Computed values

r2SCAN+rVV10 gives polar orthorhombic (Pca21) ZrO$_{2}$ with In on 6.25% of the cation sites and compensating vacancies on 1.56% of the O sites (in-plane cell vectors of the polar phase's (001) plane scaled by -2% biaxial strain, own orientation of lowest energy, one special quasi-random Zr$_{30}$In$_{2}$O$_{63}$ cell) (remark: not checked against measurements) a calculated band gap (counting any defect levels) of 3.8 eV.

DFT (PBEsol) gives a rutile cell of 16 TiO$_{2}$ formula units in which 2 Y and 1 Mo occupy Ti sites (relaxed to zero stress, lowest-energy configuration sampled, SG P1) (remark: not checked against measurements; the rutile cell is partly reconstructed; the rutile cell can't hold a distortion that may lower it) a calculated band gap of 1.8 eV.

HSE06 on r2SCAN+rVV10 geometries gives Pca2₁ HfO$_{2}$ with Al on 12.5% and Mo on 6.25% of the cation sites (mechanically free, single SQS configuration Hf$_{26}$Al$_{4}$Mo$_{2}$O$_{64}$, uniform polarization flip, spacer layers turn polar and polar layers turn into spacers) a calculated band gap (at the transition state) of 3.3 eV.

HSE06 hybrid DFT predicts that tetragonal Hf$_{0.5}$Zr$_{0.5}$O$_{2}$ (P42/nmc) doped with carbon on 3.12% of the anion sites, charge-balanced by oxygen vacancies on 3.12% of the O sites (zero external stress, random alloy modelled by one Hf$_{16}$Zr$_{16}$C$_{2}$O$_{60}$ SQS) (remark: not checked against measurements; the tetragonal cell is distorted, and is tetragonal only on average) has a calculated band gap (counting any defect levels) of 3.9 eV.

DFT (PBEsol) predicts that a perovskite CaTiO$_{3}$ supercell of 8 formula units with 2 Ti replaced by In and 1 O removed (relaxed to zero stress, lowest-energy configuration sampled, SG P1) (remark: not checked against measurements) has a calculated band gap of 2.4 eV.

HSE06 on r2SCAN+rVV10 geometries gives the antipolar Pbca phase of HfO$_{2}$ with Y substituted on 12.5% of the cation sites and 3.12% of the O sites vacant for charge compensation (in-plane cell vectors of the polar phase's (001) plane scaled by -2% biaxial strain, own orientation of lowest energy, one special quasi-random Hf$_{28}$Y$_{4}$O$_{62}$ cell) (remark: not checked against measurements) a calculated band gap (counting any defect levels) of 5.5 eV.

HSE06 on r2SCAN+rVV10 geometries gives the tetragonal (P42/nmc) phase of HfO$_{2}$ doped with Tb on 12.5% of cation sites, with 3.12% of the O sites vacant for charge compensation (zero external stress, random alloy modelled by one Hf$_{28}$Tb$_{4}$O$_{62}$ SQS) (remark: not checked against measurements; the tetragonal cell is distorted, and is tetragonal only on average; 4f levels left out) a calculated band gap (counting any defect levels) of 6.0 eV.

r2SCAN meta-GGA predicts that cation-anion co-doped ZrO$_{2}$ (Ta on 6.25% of metal sites, N on 3.12% of anion sites) in the antipolar orthorhombic Pbca phase (zero external stress, random alloy modelled by one Zr$_{30}$Ta$_{2}$O$_{62}$N$_{2}$ SQS) (remark: not checked against measurements) has a calculated band gap (counting any defect levels) of 3.8 eV.

HSE06 on r2SCAN+rVV10 geometries gives polar orthorhombic (Pca21) ZrO2 with Al on 12.5% of the cation sites and compensating vacancies on 3.12% of the O sites ((001) film at +2% biaxial strain, one quasi-random Zr28Al4O62 cell) (remark: not checked against measurements; the polar phase is strongly distorted; a more distorted form of the stress-free polar phase is lower) a calculated band gap (counting any defect levels) of 5.2 eV.

HSE06 on r2SCAN+rVV10 geometries gives Hf$_{0.5}$Zr$_{0.5}$O$_{2}$ (polar orthorhombic, No. 29) doped with La on 6.25% of cation sites and H on 3.12% of anion sites (zero stress, single Hf$_{15}$Zr$_{15}$La$_{2}$O$_{62}$H$_{2}$ SQS, lowest-energy unconstrained switching path found, 32 f.u. reversed) a calculated band gap (at the transition state) of 5.4 eV.

r2SCAN+rVV10 gives rock-salt MgO with 1 Hf for Mg and 1 Mg vacancy in 16 formula units (lowest arrangement found, stress-free, space group I4/mmm) (remark: not checked against measurements) a calculated band gap of 5.5 eV.

HSE06 on r2SCAN+rVV10 geometries gives Pca2₁ HfO$_{2}$ with Y on 6.25% and V on 6.25% of the cation sites (fully relaxed, one Hf$_{28}$Y$_{2}$V$_{2}$O$_{64}$ SQS, uniform shift-across (SA) switching path through Pbcm, O passing through the cation planes) a calculated band gap (at the transition state) of 3.1 eV.

HSE06 hybrid DFT gives scandium and tungsten co-doped ZrO$_{2}$, monoclinic P21/c polymorph, 12.5% and 6.25% of cation sites respectively (zero external stress, random alloy modelled by one Zr$_{26}$Sc$_{4}$W$_{2}$O$_{64}$ SQS) (remark: not checked against measurements) a calculated band gap (counting any defect levels) of 3.9 eV.

r2SCAN+rVV10 gives Zn/Ge co-doped zinc-blende GaN (8.33% Zn and 8.33% Ge, as fractions of cation sites) (zero external stress, random alloy modelled by one Ga$_{40}$Zn$_{4}$Ge$_{4}$N$_{48}$ SQS) (remark: the same calculation in HSE06 missed its lab check) a calculated band gap (counting any defect levels) of 1.5 eV.

DFT (PBEsol) predicts that a periodic (111) heterostructure of alternating SrTiO$_{3}$ and BaZrO$_{3}$ perovskite layers (1/1 cation-layer period, stress-free, P1 symmetry) (remark: not checked against measurements; its symmetry isn't settled) has a calculated band gap of 2.5 eV.

HSE06 on r2SCAN+rVV10 geometries predicts that Hf$_{0.25}$Zr$_{0.75}$O$_{2}$ with the monoclinic P21/c structure, Mg acceptors on 6.25% of the cation sublattice, O-site vacancies (3.12%) providing charge compensation (zero external stress, random alloy modelled by one Zr$_{23}$Hf$_{7}$Mg$_{2}$O$_{62}$ SQS) (remark: not checked against measurements) has a calculated band gap (counting any defect levels) of 5.2 eV.